## gaseous SnBr3I⁺, doublet, cation of: tribromoiodotin
ωB97X-D3(BJ) results
highest bromine atomic spin population (Hirshfeld): 0.33
Hirshfeld atomic spin population of iodine: 0.67

## gaseous SnBr3I⁻, doublet, anion of: tribromoiodotin
ωB97X-D3(BJ) results
highest bromine atomic spin population (Hirshfeld): 0.21
Hirshfeld atomic spin population of iodine: 0.32

## gaseous PtBr2(CO)⁻, doublet, anion of: dibromo(carbonyl)platinum
ωB97X-D3(BJ) results
highest bromine atomic spin population (Hirshfeld): 0.24
Hirshfeld spin on the bound CO: 0.06